At the transition-state theory on HSE06-D3(BJ)//r2SCAN+rVV10 level, the reaction Hf(NMe2)4 → HfC4H12N2* + C2H6N* + C2H6N* (Hf(NMe2)4 = tetrakis(dimethylamido)hafnium) at a full inhibitor layer of butanethiol (bound by BuSH → C4H9S* + H*; 0.7 per nm²) on dehydrated surface of amorphous SiO2 bearing strained, exposed Si centers and 1.4 free OH groups per square nanometer (1.45 nm² periodic slab, gas held at 10 Pa) (remark: not checked against measurements; an unconfirmed saddle; one patch of a glass that a learned potential made; the slab has a lower form; with estimated vibrations) shows a log10 of the rate constant of the reaction from the adsorbed state in s⁻¹ (250 °C) of 2.6.